DFT results

## LaSi2/GaP (001) interface
r2SCAN with HSE06 band edges results
remark: this method failed a lab check: a barrier's change between two contacts on one III–V crystal; this method failed a lab check: a barrier's change between two nitrides or other such compounds on Si or Ge
n-type Schottky barrier: 1.44 eV
p-type Schottky barrier: 0.793 eV

## cubic K (100) on orthorhombic BaTiO3 (100)
r2SCAN+rVV10 results
remark: this method failed a lab check: work of separation
ideal work of separation (W_sep): 1.30 J/m2